DFT results

a-InGaZnO4 (cooling rate 3 K/ps), In atom (bonded to 5 O; 3.89 Å from the defect) at an O vacancy holding two H (charge +2; as one H on metal and a hydroxyl; the missing O was bonded to 1 In, 1 Ga and 1 Zn; nearest metals In at 2.0 Å, Ga at 2.0 Å, Zn at 2.5 Å, Zn at 2.9 Å and Ga at 2.9 Å)
functional: HSE06 on r2SCAN geometries
remark: such values missed their lab check, which had only other elements; a learned potential made the glass
¹¹⁵In quadrupolar coupling constant C_Q: 259 MHz

gas-phase ion-pair formation e⁻ + IrCp(CO)(PF3) → IrCp(PF3)⁻ + CO⁺ + e⁻
functional: ωB97M-V//ωB97X-D3(BJ)
remark: not checked against measurements
thermochemical threshold E_th(0 K): 15.37 eV

Be-alloyed rock-salt MgO containing 4 Be in place of Mg per 16 formula units, a single unstressed quasi-random cell
functional: DFT (LDA)
remark: not checked against measurements
energy ΔE relative to a phase-separated mixture of 0.75 MgO (B1) and 0.25 BeO (B4): 300.7 meV per formula unit

transition state in the aqueous cleavage of the Si-Si bond of Si(SiH3)F2-SiH3 (a cluster model of silicon) by HF, no further explicit waters, etchant at 1 mol/L, direct path with no adduct; at this point: Si-F forms, Si-Si breaks and H transfer
functional: B3LYP-D4/C-PCM
interatomic distance r(Si-Si) for the bond to the departing group: 2.619 Å
magnitude of the imaginary vibrational frequency: 1244 cm-1
bond-forming Si–F distance: 2.153 Å
bond angle between the attacking and departing groups: 79 degrees

α-cristobalite SiO2(101) with an F coverage of 4.9 nm⁻², etch step (*O)SiF3 + H(g) → *O• + SiHF3(g) (H• breaking the last Si-O back bond, from the Si side; once the site has reacted with 2 HF), surface unit cell of 1.63 nm²
functional: transition-state theory on HSE06-D3(BJ)//r2SCAN+rVV10
remark: this method missed its lab check on barriers; semilocal DFT tends to lower or remove radicals' barriers
log10 of the reaction rate per free site (s⁻¹) from the gas at 1 Torr and 25 °C: -37.5
log10 of the reaction rate per free site (s⁻¹) from the gas at 1 Torr and 250 °C: -19.3
log10 of the reaction rate per free site (s⁻¹) from the gas at 1 Torr and 600 °C: -9.7

the gas-phase reaction TiCp2Me2 + HF → TiCp2MeF + CH4
functional: PBE0-D3(BJ)
remark: not checked against measurements; the barrier from the reactants' complex may be much higher
apparent enthalpy barrier of the single step at 298 K, relative to infinitely separated reactants: 26.6 kJ mol⁻¹
ΔS‡ (298 K, 1 bar), one step, relative to separated reactants: -146 J/(mol K)

clean copper (111) surface, reaction HfCp(NMe2)3 → Hf(C5H5)(NMe2)2* + NMe2* (HfCp(NMe2)3 = (cyclopentadienyl)tris(dimethylamido)hafnium) at a full inhibitor layer of methanethiol (bound by MeSH → CH3S* + ½ H2; 6.1 per nm²), less one molecule per cell,, 1.48 nm² surface unit cell
functional: optB88-vdW//r2SCAN+rVV10
remark: not checked against measurements; an unconfirmed saddle; the inhibitors move aside, over an unknown barrier
E_TS relative to the separated reactants: 0.35 eV
E_TS − E_IS, with the adsorbed state as initial state (IS): 1.42 eV
shift of the transition-state energy by the inhibitor, inhibited less uninhibited surface, each at its best site: 0.75 eV

polar o-Hf0.5Zr0.5O2 co-doped with cation-site V (12.5%) and anion-site N (6.25%), 0 GPa, Hf14Zr14V4O60N4 quasirandom supercell, single configuration
functional: r2SCAN+rVV10
effective coordination number of vanadium: 4.0
mean bond length around V: 1.812 Å
effective coordination number of hafnium: 6.4
mean bond length around Hf: 2.120 Å
effective coordination number of zirconium: 6.3
mean bond length around Zr: 2.128 Å